DFT results

* ordered LaCl1.5I1.5 (P-6): GGA-PBEsol stiffness matrix element C13 27.88 GPa, stiffness matrix element C33 58.93 GPa, stiffness matrix element C44 22.14 GPa, Poisson's ratio (Voigt–Reuss–Hill average) 0.276, longitudinal sound velocity v_l (polycrystalline) 3.246 km/s, S-wave velocity of the polycrystalline material 1.804 km/s
* SrCaO2 (R-3m): GGA-PBEsol stiffness matrix element C13 60.43 GPa, stiffness matrix element C33 192.4 GPa, stiffness matrix element C44 70.68 GPa, Poisson's ratio (Voigt–Reuss–Hill average) 0.234, longitudinal sound velocity v_l (polycrystalline) 6.618 km/s, S-wave velocity of the polycrystalline material 3.901 km/s
* HfTiNS (R3m): GGA-PBEsol stiffness matrix element C13 136.9 GPa, stiffness matrix element C33 362.2 GPa, stiffness matrix element C44 141.8 GPa, free-carrier plasma energy averaged over all directions 5.115 eV, in-plane Drude plasma frequency 4.975 eV, intraband plasma frequency ω_p (E ∥ c) 5.383 eV
* sodium aluminum selenide (NaAlSe2) (R3m): GGA-PBEsol stiffness matrix element C13 18.30 GPa, stiffness matrix element C33 94.59 GPa, stiffness matrix element C44 14.81 GPa, Poisson's ratio (Voigt–Reuss–Hill average) 0.278, longitudinal sound velocity v_l (polycrystalline) 4.566 km/s, S-wave velocity of the polycrystalline material 2.532 km/s
* cesium thallium indium chloride (CsTl2InCl6) (R3): DFT-LDA stiffness matrix element C13 13.52 GPa, stiffness matrix element C33 9.17 GPa, stiffness matrix element C44 5.44 GPa, Poisson's ratio (Voigt–Reuss–Hill average) 0.405, longitudinal sound velocity v_l (polycrystalline) 1.971 km/s, S-wave velocity of the polycrystalline material 0.789 km/s
* lithium titanium chloride (Li2TiCl6) (R-3): rVV10 stiffness matrix element C13 7.48 GPa, stiffness matrix element C33 30.05 GPa, stiffness matrix element C44 6.36 GPa, Poisson's ratio (Voigt–Reuss–Hill average) 0.268
* cesium rubidium bismuth fluoride (CsRb2BiF6) (R3): PBEsol+D3 stiffness matrix element C13 23.16 GPa, stiffness matrix element C33 27.28 GPa, stiffness matrix element C44 8.29 GPa, Poisson's ratio (Voigt–Reuss–Hill average) 0.374, longitudinal sound velocity v_l (polycrystalline) 2.924 km/s, S-wave velocity of the polycrystalline material 1.313 km/s
* AlV3O6 (R3): GGA-PBEsol (remark: not the ground state) stiffness matrix element C13 -0.45 GPa, stiffness matrix element C33 200.0 GPa, stiffness matrix element C44 101.6 GPa, highest spin magnetic moment among all atomic sites 1.601 μB, Poisson's ratio (Voigt–Reuss–Hill average) 0.006, longitudinal sound velocity v_l (polycrystalline) 4.873 km/s
* Li2Ca2PAs (P-6m2): DFT-LDA stiffness matrix element C13 28.25 GPa, stiffness matrix element C33 77.97 GPa, stiffness matrix element C44 47.14 GPa, Poisson's ratio (Voigt–Reuss–Hill average) 0.179, longitudinal sound velocity v_l (polycrystalline) 6.242 km/s, S-wave velocity of the polycrystalline material 3.904 km/s
* intermetallic Ti2TaSn (P4/mmm): HSE06 hybrid DFT stiffness matrix element C13 98.79 GPa, stiffness matrix element C33 243.0 GPa, stiffness matrix element C44 94.39 GPa, Poisson's ratio (Voigt–Reuss–Hill average) 0.301, longitudinal sound velocity v_l (polycrystalline) 5.057 km/s, S-wave velocity of the polycrystalline material 2.698 km/s
* Sc2LaNi (P4mm): GGA-PBEsol stiffness matrix element C13 49.93 GPa, stiffness matrix element C33 70.81 GPa, stiffness matrix element C44 17.25 GPa, free-carrier plasma energy averaged over all directions 2.950 eV, in-plane Drude plasma frequency 3.255 eV, intraband plasma frequency ω_p (E ∥ c) 2.218 eV
* intermetallic Ta2NbPt (P4/mmm): GGA-PBEsol stiffness matrix element C13 210.6 GPa, stiffness matrix element C33 276.1 GPa, stiffness matrix element C44 81.10 GPa, Poisson's ratio (Voigt–Reuss–Hill average) 0.363, longitudinal sound velocity v_l (polycrystalline) 4.525 km/s, S-wave velocity of the polycrystalline material 2.097 km/s
* cesium scandium oxide (CsScO2) (P63/mmc): HSE06 hybrid DFT stiffness matrix element C13 31.45 GPa, stiffness matrix element C33 201.2 GPa, stiffness matrix element C44 28.20 GPa, Poisson's ratio (Voigt–Reuss–Hill average) 0.275, longitudinal sound velocity v_l (polycrystalline) 5.635 km/s, S-wave velocity of the polycrystalline material 3.138 km/s
* intermetallic ZrAu2Zn (P4/mmm): GGA-PBEsol stiffness matrix element C13 129.9 GPa, stiffness matrix element C33 188.9 GPa, stiffness matrix element C44 76.21 GPa, free-carrier plasma energy averaged over all directions 6.585 eV, in-plane Drude plasma frequency 7.154 eV, orientationally averaged ρλ figure of merit 8.645 10⁻¹⁶ Ω m²
* Y2CuTe (R3m): GGA-PBEsol stiffness matrix element C13 57.98 GPa, stiffness matrix element C33 98.14 GPa, stiffness matrix element C44 43.46 GPa, free-carrier plasma energy averaged over all directions 3.056 eV, in-plane Drude plasma frequency 2.955 eV, intraband plasma frequency ω_p (E ∥ c) 3.249 eV
* beryllium cadmium zinc selenide (BeCdZn2Se4) (R3m): GGA-PBEsol stiffness matrix element C13 40.25 GPa, stiffness matrix element C33 126.8 GPa, stiffness matrix element C44 22.00 GPa, Poisson's ratio (Voigt–Reuss–Hill average) 0.319, longitudinal sound velocity v_l (polycrystalline) 4.287 km/s, S-wave velocity of the polycrystalline material 2.211 km/s